Computed values

Crystal; Space group; System; Theory; Result
HfPdSi; Pnma; neutral Pd-on-Si antisite, 24-atom cell, from the pure elements; DFT (r2SCAN); energy of formation 1.96 eV
UNI; -; v_{U}⁰ in a sheet, 24-atom cell, from the pure elements; PET-OMat-S (machine-learned potential); energy of formation 3.61 eV
MoW₄Ge₅Si₅; Cm; v_{Si}⁰ (site 3 of 5), 30-atom cell; DFT (PBEsol); density of states within about 0.4 eV of the Fermi energy 0.338 states/eV per atom
In-Cu-Au-Sn compound In₂CuAu₃Sn₃; P3m1; -; r2SCAN+SOC; density of states within about 0.4 eV of the Fermi energy 0.332 states/eV per atom